Computed values

## OsPt6Ni in P4/mmm
hybrid DFT (HSE06) results
calculated E_gap: 0.00 eV

## TlFeSe2 in C2/m, -3% uniaxial strain along [010]
HSE03 results
remark: not the ground state; doubtful
calculated E_gap: 0.00 eV
lab value: unstrained TlFeSe2 (C2/m): band gap 0.68 eV (electrical conductivity vs temperature)